| formula | system | method | remark | log10 k (Eyring, per bond, k in s⁻¹, 80 °C, 1 M etchant) |
|---|---|---|---|---|
| SiH2(GeH3)-H + NH2O⁻ (aqueous Si-H cleavage, SiGe cluster model) | 3 additional explicit water molecules, 1 M etchant, associative mechanism | r2SCAN-D4/SMD//B3LYP-D4 | this method missed its lab check; the change with temperature is unreliable | 2.5 |